Simulation summary

AsP3, point defect Pb_As in a sheet, substituted fraction x = 1/12
functional: HSE12s
remark: doubtful
electron affinity χ: 5.24 eV

monoclinic MgMoF6 (space group #12)
functional: HLE16
theoretical band gap: 0.26 eV

orthorhombic Ca5Zn2Sb (space group #69), point defect V_Zn^{0} (site 1 of 2), 32-atom supercell
functional: DFT (r2SCAN)
mean outward relaxation of the nearest neighbours around the defect: 0.022 Å
greatest distance moved by any host atom: 0.078 Å

(001)-oriented orthorhombic CaNiIn2 surface (space group #63), 7.5 Å thick film
functional: hybrid DFT (HSE06)
work function φ: 3.87 eV

hexagonal Sc3InN2 (space group #194), point defect As_N, substituted fraction x = 1/12
functional: hybrid DFT (HSE06)
energy of substitution: 3.11 eV

ZnN2H4Te (space group P21), neutral H vacancy (site 3 of 4), 32-atom cell
functional: hybrid DFT (HSE06)
remark: doubtful: differences from other cells or methods may come from unequal k-meshes, smearings or other settings
maximum spin magnetic moment on a single atom: 0.261 μ_B

tetragonal Mg2Rh5GaB2 (space group #127), point defect Cd_Ga, substituted fraction x = 1/4
functional: DFT (r2SCAN)
cell length a: 9.387 Å
unit-cell parameter c: 2.922 Å
mean distance between the dopant and its 8 nearest neighbours: 2.656 Å
atomic volume change ΔΩ/Ω0: 1.544 %

A15 Nb3Si (space group #223), point defect Ni_Nb, substituted fraction x = 1/24
functional: DFT (LDA)
N(E) within ~0.4 eV of EF: 0.916 states/eV per atom

VNbO4 (space group C2/m), (110) surface, 3.7 Å film
functional: r2SCAN+D3(BJ)-ATM
remark: doubtful: it includes the strain energy of another functional's geometry
γ_surf: 0.86 J/m^2

orthorhombic Zr2Pd3PtSi4 (space group #21)
functional: DFT-PBEsol
mean atomic volume: 15.6 A^3/atom

monoclinic Zr2Ti3NbN6 (space group #6)
functional: hybrid DFT (HSE06)
N(E) within ~0.4 eV of EF: 0.317 states/eV per atom

orthorhombic silicon monosulfide (space group #74)
functional: rev-vdW-DF2
mean atomic volume: 23.8 A^3/atom